DFT results

crystal  symmetry  system  theory  minimum static SCPH frequency in the supercell at 700 K with a machine-learning interatomic potential [cm-1]  SCPH static frequency of the lowest cell-doubling phonon at 700 K with an MLIP [cm-1]  static frequency of the lowest-lying zone-centre optic mode at 700 K by SCPH with a machine-learning interatomic potential [cm-1]  SCPH anharmonicity parameter σ at T = 700 K with quantum nuclear motion, using a machine-learning interatomic potential  MLIP-based SCPH volume V at T = 700 K [A^3/atom]  vibrational free energy at 700 K from SCPH with a machine-learned potential [meV/atom]
C5HfNbTaTi2  Cm  temperature: 700  PET-MAD, anharmonic (SCPH), on a structure that the potential relaxed and DFT didn't  85  99  141  0.23  11.23  -67.0